First-principles data

r2SCAN predicts that SrIrBe (space group P63/mmc) has a formation enthalpy of -0.29 eV/atom.